Computed values

vdW-DF-cx run on Hg2Zn5Te7 (space group I-4m2) finished: energy of formation = -0.25 eV per atom